First-principles data

r2SCAN run on PdIr₅Y₆ in #71 finished: mean Bader charge (Y) = 1.69 e, mean Bader charge (Ir) = -1.78 e, mean Bader charge (Pd) = -1.20 e
r2SCAN run on RbK5H6 in C2/m finished: mean Bader charge (Rb) = 0.76 e, mean Bader charge (K) = 0.79 e, mean Bader charge (H) = -0.78 e